Calculated properties

formula & symmetry & method & calculated band gap [eV] \\
\hline
WTiCdO$_6$ & No. 163 & HSE06 & 4.2 \\
Ti2CoAl3 & R-3m & HSE06 & 0.0 \\